Calculated properties

gaseous GaCpMe2, name: (cyclopentadienyl)dimethylgallium | ωB97M-V//ωB97X-D3(BJ) (remark: not checked against measurements) | VIE: 8.31 eV | adiabatic ionization potential: 7.71 eV | EA_ad (rearranged anion structure): 0.11 eV | anion VDE (rearranged anion structure): 1.19 eV
gaseous BiS, name: bismuth monosulfide | B2GP-PLYP-D3(BJ)//ωB97X-D3(BJ) (remark: not checked against measurements) | VIE: 7.53 eV | adiabatic ionization potential: 7.61 eV | vertical electron affinity: 1.38 eV | EA_adiab: 1.59 eV | anion vertical detachment energy: 1.51 eV